Calculated properties

Task: estimate the r2SCAN result for ordered Ge0.5Si0.5O2 in C222_1.
Answer: hole effective mass (harmonic mean over directions) 2.583 m_e

Task: estimate the PBEsol result for CaSO4 in Pmn2_1.
Answer: hole effective mass (harmonic mean over directions) 3.558 m_e

Q: What does GLLB-SC give for CdGe2I6 in P-3m1?
A: The hole effective mass (harmonic mean over directions) is 1.249 m_e.

Q: What does PBE give for Ge4SSe3 in Pm (+0.5% uniaxial strain along [010]) (remark: doubtful)?
A: The hole effective mass (harmonic mean over directions) is 0.570 m_e.

Task: estimate the PBEsol result for InGa3Se3S in P3m1 (+2% biaxial strain in the (0001) plane, other dimensions held).
Answer: hole effective mass (harmonic mean over directions) 0.168 m_e

Task: estimate the r2SCAN+rVV10 result for ordered SnS0.6Se1.4 in Cm (remark: doubtful).
Answer: hole effective mass (harmonic mean over directions) 0.710 m_e

Q: What does revTPSS give for K2TaSbO6 in P4/mmm (remark: doubtful)?
A: The hole effective mass (harmonic mean over directions) is 1.194 m_e.

Q: What does r2SCAN+rVV10 give for AlB7P8 in Fmm2 (remark: doubtful)?
A: The hole effective mass (harmonic mean over directions) is 0.495 m_e.

Q: What does r2SCAN give for ferroelectric LiTaO3 (remark: doubtful)?
A: The hole effective mass (harmonic mean over directions) is 1.862 m_e.

Task: estimate the PBE result for RbH8InN4 in P4/n (remark: doubtful).
Answer: hole effective mass (harmonic mean over directions) 3.140 m_e

Q: What does PBE give for La2ScAlO6 in P4/mmm (at 4 GPa)?
A: The hole effective mass (harmonic mean over directions) is 0.760 m_e.

Task: estimate the AM05 result for a 2D sheet of Zr3Cl4F2 (+1.5% uniaxial strain in its plane, at right angles to a shortest lattice vector).
Answer: hole effective mass (harmonic mean over directions) 0.504 m_e

Q: What does PBEsol give for Y3AlO6 in R3 (-2.4% uniaxial strain along [11-20]) (remark: doubtful)?
A: The hole effective mass (harmonic mean over directions) is 2.145 m_e.

Task: estimate the LDA result for ScGa2In3N6 in C2/m (+3% uniaxial strain along [001]).
Answer: hole effective mass (harmonic mean over directions) 0.621 m_e

Task: estimate the r2SCAN result for ilmenite-type LiAsO3 in R-3 (remark: doubtful).
Answer: hole effective mass (harmonic mean over directions) 3.026 m_e

Task: estimate the PBEsol result for Hf2SnGeO8 in Cmmm (-0.5% biaxial strain in the (001) plane).
Answer: hole effective mass (harmonic mean over directions) 1.702 m_e, E(ε) − E(0) 0.796 meV/atom and average of the two in-plane principal stresses (tension taken as positive) -1.875 GPa

Q: What does r2SCAN give for RbOH in P2_1/m (+1.5% biaxial strain in the (010) plane)?
A: The hole effective mass (harmonic mean over directions) is 2.041 m_e.

Task: estimate the r2SCAN result for a sheet of As2Te3 (+4.8% biaxial strain in its plane).
Answer: hole effective mass (harmonic mean over directions) 0.566 m_e, E(ε) − E(0) 23.96 meV/atom and mean in-plane stress (σ_xx + σ_yy)/2 (negative in compression) 1.691 N/m

Q: What does PBEsol give for AgZn2GaS4 in Pmn21 (on the lattice of AgCd2GaS4)?
A: The hole effective mass (harmonic mean over directions) is 0.393 m_e.

Q: What does PBE+D3(BJ) give for SnZnO2 in P4mm (remark: doubtful)?
A: The hole effective mass (harmonic mean over directions) is 1.185 m_e.

Q: What does PBEsol give for a 2D sheet of ordered HfSe0.25S1.75?
A: The hole effective mass (harmonic mean over directions) is 0.226 m_e.

Task: estimate the rev-vdW-DF2 result for Ge8SSe4Te3 in Pm (+3% uniaxial strain along [010]).
Answer: hole effective mass (harmonic mean over directions) 0.356 m_e, E(ε) − E(0) 3.131 meV/atom and uniaxial tensile stress (negative in compression) 1.419 GPa

Task: estimate the revPBE result for Lu2YAlO6 in I4/m (remark: doubtful).
Answer: hole effective mass (harmonic mean over directions) 1.262 m_e

Task: estimate the PBE result for LiZnP in F-43m.
Answer: hole effective mass (harmonic mean over directions) 0.220 m_e

Q: What does vdW-DF-cx give for Cs4ZnHgCl8 in Pm (remark: doubtful)?
A: The hole effective mass (harmonic mean over directions) is 1.164 m_e.

Task: estimate the rev-vdW-DF2 result for PHF2 in P2_12_12_1 (-2% biaxial strain in the (001) plane) (remark: doubtful).
Answer: hole effective mass (harmonic mean over directions) 1.393 m_e

Task: estimate the PBEsol result for SrIn2P2 in P6_3/mmc (+3% uniaxial strain along [0001]).
Answer: hole effective mass (harmonic mean over directions) 0.096 m_e, E(ε) − E(0) 6.475 meV/atom and uniaxial tensile stress (negative in compression) 2.727 GPa

Q: What does LDA give for ScGa2AlO6 in Cm?
A: The hole effective mass (harmonic mean over directions) is 2.364 m_e.

Q: What does PBE+D3(BJ) give for In4Ga4SSe7 in Pm (+2.4% uniaxial strain along [010]) (remark: doubtful: the gap is so narrow that the bands may be inverted)?
A: The hole effective mass (harmonic mean over directions) is 0.119 m_e.

Task: estimate the r2SCAN+rVV10 result for LaLuTa2O8 in C2 (-3.6% biaxial strain in the (100) plane, other dimensions held).
Answer: hole effective mass (harmonic mean over directions) 2.340 m_e

Task: estimate the LAK result for Li2AgSbBr6 in Fm-3m.
Answer: hole effective mass (harmonic mean over directions) 0.324 m_e

Q: What does PBE give for BaSrHf2O6 in P4/mmm (at 3 GPa) (remark: doubtful)?
A: The hole effective mass (harmonic mean over directions) is 1.256 m_e.